Task: estimate the r2SCAN result for In3SnO6 (space group Ia-3).
Answer: lowest plasma frequency ωp along any direction 3.10 eV, ħω_p (largest principal component) 3.10 eV, ωp,a 3.10 eV, ωp (E ∥ b) 3.10 eV, plasma frequency along the c axis 3.10 eV and rms Fermi velocity 7.51 10⁵ m/s

Q: What does r2SCAN give for rock salt TaC (space group Fm-3m, no. 225)?
A: The lowest plasma frequency ωp along any direction is 8.48 eV, the ħω_p (largest principal component) is 8.48 eV, the ωp,a is 8.48 eV, the ωp (E ∥ b) is 8.48 eV, the plasma frequency along the c axis is 8.48 eV and the rms Fermi velocity is 10.10 10⁵ m/s.

Q: What does PBEsol give for OsSi2 (space group C2/m)?
A: The lowest plasma frequency ωp along any direction is 1.08 eV, the ħω_p (largest principal component) is 2.13 eV, the ωp,a is 1.39 eV, the ωp (E ∥ b) is 1.32 eV, the plasma frequency along the c axis is 2.13 eV and the rms Fermi velocity is 3.15 10⁵ m/s.

Q: What does r2SCAN give for KAu4Ga6 (space group I4/mmm, no. 139)?
A: The lowest plasma frequency ωp along any direction is 3.67 eV, the ħω_p (largest principal component) is 6.00 eV, the rms Fermi velocity is 7.58 10⁵ m/s, the ρ × λ is 13.9 10⁻¹⁶ Ω m², the best-axis ρλ product is 11.2 10⁻¹⁶ Ω m² and the ρλ figure of merit along the least favorable axis is 26.8 10⁻¹⁶ Ω m².

Task: estimate the PBEsol result for W6Mo4Tc3Al (space group P4/mmm).
Answer: lowest plasma frequency ωp along any direction 2.42 eV, ħω_p (largest principal component) 4.63 eV, ωp,a 4.63 eV, ωp (E ∥ b) 4.63 eV, plasma frequency along the c axis 2.42 eV and rms Fermi velocity 3.84 10⁵ m/s

Task: estimate the r2SCAN+rVV10 result for Ba2BiF2 (space group I4/mmm, no. 139).
Answer: lowest plasma frequency ωp along any direction 0.06 eV, ħω_p (largest principal component) 4.64 eV, ωp,a 4.64 eV, ωp (E ∥ b) 4.64 eV, plasma frequency along the c axis 0.06 eV and rms Fermi velocity 9.07 10⁵ m/s

Task: estimate the r2SCAN result for LaNb3O8 (space group Pmma, no. 51).
Answer: lowest plasma frequency ωp along any direction 0.62 eV, ħω_p (largest principal component) 3.53 eV, ωp,a 0.62 eV, ωp (E ∥ b) 3.53 eV, plasma frequency along the c axis 0.67 eV and rms Fermi velocity 3.31 10⁵ m/s

Task: estimate the r2SCAN result for Mo10Re3Al (space group P4/mmm, no. 123).
Answer: lowest plasma frequency ωp along any direction 2.73 eV, ħω_p (largest principal component) 4.80 eV, ωp,a 4.80 eV, ωp (E ∥ b) 4.80 eV, plasma frequency along the c axis 2.73 eV and rms Fermi velocity 4.13 10⁵ m/s

Q: What does r2SCAN+rVV10 give for Rb3AgAu3 (space group Cmcm, no. 63)?
A: The lowest plasma frequency ωp along any direction is 2.07 eV, the ħω_p (largest principal component) is 4.79 eV, the ωp,a is 2.85 eV, the ωp (E ∥ b) is 2.07 eV, the plasma frequency along the c axis is 4.79 eV and the rms Fermi velocity is 7.57 10⁵ m/s.

Q: What does r2SCAN give for ordered Sr0.5Ca0.5NiH3 (space group Fm-3m, no. 225)?
A: The lowest plasma frequency ωp along any direction is 5.15 eV, the ħω_p (largest principal component) is 5.15 eV, the ωp,a is 5.15 eV, the ωp (E ∥ b) is 5.15 eV, the plasma frequency along the c axis is 5.15 eV and the rms Fermi velocity is 7.44 10⁵ m/s.

Task: estimate the PBEsol result for Pb5InTe4 (space group I4/mmm, no. 139).
Answer: lowest plasma frequency ωp along any direction 3.88 eV, ħω_p (largest principal component) 5.16 eV, ωp,a 3.88 eV, ωp (E ∥ b) 3.88 eV, plasma frequency along the c axis 5.16 eV and rms Fermi velocity 8.28 10⁵ m/s

Q: What does r2SCAN give for Sr3Ti3O8 (space group Pmmm, no. 47)?
A: The lowest plasma frequency ωp along any direction is 1.25 eV, the ħω_p (largest principal component) is 3.66 eV, the ωp,a is 2.00 eV, the ωp (E ∥ b) is 3.66 eV, the plasma frequency along the c axis is 1.25 eV and the rms Fermi velocity is 3.60 10⁵ m/s.